With DFT-HSE06, we obtain for ZnBeS2 (Pmc21) a volume of 17 Å³/atom.

Calculations on Mg5Cd2NiO8 (P4/mmm) with r2SCAN+U yield a volume of 10 Å³/atom.